r2SCAN gives Er2OS2 [P21/c] a stiffness matrix element C44 of 55.3 GPa, a stiffness matrix element C55 of 42.7 GPa, a stiffness matrix element C66 of 62.8 GPa, a stiffness matrix element C15 of -13.5 GPa, a stiffness matrix element C25 of -2.0 GPa and a stiffness matrix element C35 of -7.9 GPa.
r2SCAN + spin-orbit coupling gives CH₃NH₃AsO₂·H₂O [P2₁, no. 4] a r²SCAN energy gap with spin-orbit interaction of 4.26 eV.
r2SCAN+rVV10 gives Br6 Eu4 O1 [P6₃mc, no. 186] a total magnetic moment per atom of 2.55 μB per atom.
r2SCAN + spin-orbit coupling gives S6 Ti1 Tl2 Y2 [C2/m, no. 12] a magnitude of the valence-band spin splitting of 0.00 meV, a spin-splitting parameter α of the valence band of 0.00 eV Å, an energy separation of the spin-split conduction bands of 0.00 meV and a spin-splitting strength α in the conduction band of 0.00 eV Å.